Computed values

When CsCrTe2 (R-3m) is calculated with HISS, the calculated max. energy gap near EF is 0.925 eV, the calculated energy separation between the highest filled and lowest empty states is 0.925 eV and the maximum spin magnetic moment on a single atom is 3.616 Bohr magnetons.
We ran r²SCAN on a neutral sulfur vacancy (VS) (site 1 of 5) in MgZn₅S₅Te (P3m1) (simulation box of 48 atoms) and found that its calculated max. energy gap near EF is 0.709 eV and its calculated energy separation between the highest filled and lowest empty states is 0.709 eV.
We ran DD-r2SCANH on AgNCO (P21/m) and found that its calculated max. energy gap near EF is 5.700 eV and its calculated energy separation between the highest filled and lowest empty states is 5.700 eV.
We ran GGA-PBEsol on CdHgZn2S4 (I-4) and found that its calculated max. energy gap near EF is 0.966 eV and its calculated energy separation between the highest filled and lowest empty states is 0.966 eV.
When a neutral F interstitial in Cr3GaHfSe8 (R3m) (26-atom cell) is calculated with r2SCAN+rVV10 (remark: doubtful: the moment doesn't fit the electron count, so bands are partly filled on this k-mesh), the calculated max. energy gap near EF is 0.304 eV and the calculated energy separation between the highest filled and lowest empty states is 0.000 eV.
We ran HISS on a neutral Cu vacancy in KCuTe (P-6m2) (24-atom cell) (remark: doubtful) and found that its calculated max. energy gap near EF is 1.872 eV, its net magnetic moment of the simulation cell (spin only) is 0.000 Bohr magnetons and its maximum spin magnetic moment on a single atom is 0.031 Bohr magnetons.
We ran HSE on a platinum dopant on a magnesium site (PtMg) (site 2 of 2) in magnesium orthosilicate (P3̄m1) (25% Pt doping) and found that its calculated max. energy gap near EF is 2.758 eV, its calculated energy separation between the highest filled and lowest empty states is 2.758 eV, its net magnetic moment of the simulation cell (spin only) is 2 Bohr magnetons and its maximum spin magnetic moment on a single atom is 1.353 Bohr magnetons. In the lab, undoped Mg2SiO4 (forsterite, Pnma) shows an optical gap of 7.5 eV (single crystal, onset of absorption, possibly excitonic, band gap may be higher, optical transmission).
We ran mTASK on a niobium dopant on a vanadium site (Nb_V) in HfV₂WO₁₀ (P4) (1 in every 4 substituted) and found that its calculated max. energy gap near EF is 1.767 eV and its calculated energy separation between the highest filled and lowest empty states is 1.767 eV.